[BEEF-vdW] Ge3HfLa2Rh4 in P-4m2: volume per atom = 19.7 Å3/atom
[LDA] Al4CCl6O in R3m: me* = 0.86 m₀
[HSE03] CuTa in Cmcm: polycrystalline shear wave velocity = 1.890 km/s, θD from the mean sound velocity = 257.0 K
[WC] CoCuIrSn in F-43m: N(E) within ~0.2 eV of EF = 0.601 states/eV per atom, average Fermi velocity = 3.692 10⁵ m/s